compound, symmetry, system, method, result
defect chalcopyrite cadmium indium telluride, I-4, "ε_[001] = +1.6%, uniaxial", DFT-r2SCAN, lowest ω_opt(Γ) (< 0 if imaginary) 46.54 cm⁻¹; one-third of the trace of the high-frequency dielectric tensor 8.211; long-wavelength index of refraction (isotropic average) 2.865
wurtzite gallium(III) phosphide, P63mc, -, WC, lowest ω_opt(Γ) (< 0 if imaginary) 72.15 cm⁻¹
trigonal Rb2ZnCuCl6, P-3m1, -, SevenNet-l3i5 (machine-learned potential), lowest ω_opt(Γ) (< 0 if imaginary) -46.64 cm⁻¹
ReMnAl2Pb2, P-4m2, -, PET-OMat-S (machine-learned potential), lowest ω_opt(Γ) (< 0 if imaginary) 60.97 cm⁻¹
orthorhombic Al3PAs2, Cmc21, "ε_[010] = +1.5%, uniaxial", DFT-PBEsol, lowest ω_opt(Γ) (< 0 if imaginary) 74.00 cm⁻¹; one-third of the trace of the high-frequency dielectric tensor 9.188; long-wavelength index of refraction (isotropic average) 3.031
orthorhombic W2Nb3, Fmmm, -, PET-OMAD-S (machine-learned potential), lowest ω_opt(Γ) (< 0 if imaginary) 65.68 cm⁻¹
tetragonal SnZnPF, P4/mmm, -, DFT-PBEsol, lowest ω_opt(Γ) (< 0 if imaginary) -67.26 cm⁻¹
tetragonal NiAuSi4, P4/mmm, -, DFT-PBEsol, lowest ω_opt(Γ) (< 0 if imaginary) 50.75 cm⁻¹
orthorhombic HfZr2TiO8, Cmmm, "biaxial ε_∥ = -3%, (001) plane", DFT-PBE, lowest ω_opt(Γ) (< 0 if imaginary) 51.67 cm⁻¹; one-third of the trace of the high-frequency dielectric tensor 5.655; long-wavelength index of refraction (isotropic average) 2.378
Pt2Ni2SiGe3, Pm, -, PET-OMat-S (machine-learned potential), lowest ω_opt(Γ) (< 0 if imaginary) 65.42 cm⁻¹
tetragonal Sc2PBr, P4/mmm, at 4 GPa, PET-MAD-S 1.6 (machine-learned potential), lowest ω_opt(Γ) (< 0 if imaginary) 65.28 cm⁻¹
ScSr2NbO6, P4/mmm, -, DFT-r2SCAN, lowest ω_opt(Γ) (< 0 if imaginary) -161.9 cm⁻¹
tetragonal ScInN2, P4/mmm, "ε_[110] = -3%, uniaxial", SevenNet-l3i5+D3(BJ) (machine-learned potential), lowest ω_opt(Γ) (< 0 if imaginary) 143.9 cm⁻¹
WS2, P63/mmc, -, PET-OMat-S+D3(BJ) (machine-learned potential), lowest ω_opt(Γ) (< 0 if imaginary) 22.94 cm⁻¹
monoclinic TiTa2NbO8, C2/m, -, PET-OMat-S (machine-learned potential), lowest ω_opt(Γ) (< 0 if imaginary) -77.48 cm⁻¹
tetragonal SiGe, I-4m2, "biaxial ε_∥ = -2.4%, (001) plane", RPBE, lowest ω_opt(Γ) (< 0 if imaginary) 82.24 cm⁻¹